An O atom (bonded to 1 In, 1 Ga and 1 Zn at 1.83 to 2.10 Å) in a-InGaZnO4 at a low density of 4.75 g/cm³ (undefected host, quenched structure no. 4) was studied in r2SCAN meta-GGA (remark: such values missed their lab check; a learned potential made the glass), where its electric quadrupole coupling constant C_Q of the O-17 nucleus equals 5.56 MHz and its electric-field-gradient (EFG) asymmetry η equals 0.13.
Within transition-state theory on HSE06-D3(BJ)//r²SCAN+rVV10, bis(acetylacetonato)dioxomolybdenum adsorbed on non-crystalline Ta2O5 with 4.7 surface OH groups per square nanometer (slab cell with a surface area of 1.27 nm²) (remark: not checked against measurements; one patch of a glass that a learned potential made; the slab has a lower form) is found to have an Ea(molecular desorption, 250 °C) in the Arrhenius rate law of 2.00 eV, a log10 of the first-order rate constant for molecular desorption in s⁻¹ at 150 °C of -2.2, a log10 of the first-order rate constant for molecular desorption in s⁻¹ at 250 °C of 2.3, a log10 of the first-order rate constant for molecular desorption in s⁻¹ at 350 °C of 5.4 and a log10 of the first-order rate constant for molecular desorption in s⁻¹ at 450 °C of 7.6.
Within PBEsol with a finer k-mesh on r²SCAN+rVV10 geometries, the TiN/o-Hf0.5Zr0.5O2/TiN stack in short circuit ((001)-oriented Pca2_1 film, Ti-terminated (111) electrodes) (6 cation layers, ordered alloy, rock-salt TiN strained to match the film, abrupt interfaces, single domain, polarization referenced to cubic fluorite) (remark: the same calculation in r2SCAN+rVV10 missed its lab check; the film is so thin that its interfaces distort its middle; includes any change in the interface's bonding) is found to have a ferroelectric modulation of the electron barrier height (polarisation away from minus towards the electrode) of 0.30 eV.
dissociative ionization of gas-phase SiBr2I2 by electron impact to give SiBr2I⁺ + I + 2e⁻ was studied in ωB97M-V//ωB97X-D3(BJ) (remark: not checked against measurements), where its thermodynamic threshold (T = 0 K) equals 10.30 eV.
Within rev-vdW-DF2, Mo(110) with adsorbed cyclo-CH2CH2CH2CH2CH2CH is found to have a net charge of the adsorbed species by Bader analysis of -0.45 e, a Δφ on adsorption at 1.12 nm² per adsorbate of -0.69 eV and a highest harmonic wavenumber of the adsorbate of 2971 cm^-1.
The reaction B-N + NH3 → B-NH2 + H-N of one molecule with one B-N bond in amorphous sp²-BN (for one representative 1.47 Å B–N bond, attacked B coordinated by 3 N, leaving N by 3 B, at 110° and 122° to the breaking bond) was studied in PBE0-D3(BJ) on r²SCAN+rVV10 geometries (remark: the glass is a bond-switching model; the attacked bond doesn't fully break), where its calculated Eg (Γ point, TS) equals 4.16 eV and its calculated band gap Eg of the simulation cell (Γ point, product) equals 3.82 eV.
substitutional Th at the Σ5(210)[001] symmetric tilt grain boundary in fcc Ir (1 Th per 0.17 nm² of GB, tension ⊥ GB, 0 K, fixed lateral cell, 30-site bicrystal, min. lateral size 3.9 Å, GB–GB distance 13 Å) was studied in r2SCAN meta-GGA (remark: not checked against measurements; usually a few % past an instability), where its ideal strength in tension, taken as the highest normal stress equals 23.6 GPa.
Within r²SCAN+rVV10//rev-vdW-DF2, the elementary step *AlH3F + *WOF3 → *WHOF3 + *AlH2F on the W(110) surface (remark: the same calculation in rev-vdW-DF2 missed its lab check; the saddle is only one stage's, and another may be higher; DFT didn't follow the whole path) is found to have an Ea relative to separately adsorbed reactants of 1.35 eV.